{"formula": "Al3CuNi2", "sg": "P-3m1, no. 164", "xc": "DFT (PBEsol)", "density of states within about 0.2 eV of the Fermi level [states/eV per atom]": 0.257, "shear modulus (Hill average) [GPa]": 75.23, "Young's modulus (Hill average) [GPa]": 195.3, "elastic constant C11 [GPa]": 294.4, "elastic constant C12 [GPa]": 114.1, "elastic constant C13 [GPa]": 77.94}
{"formula": "Pt2NbTa", "sg": "C2/m, no. 12", "case": "+0.8% biaxial strain in the (001) plane", "xc": "DFT (PBEsol)", "density of states within about 0.2 eV of the Fermi level [states/eV per atom]": 0.801, "energy relative to the unstrained cell [meV/atom]": 3.146, "mean in-plane stress, positive in tension [GPa]": 3.854}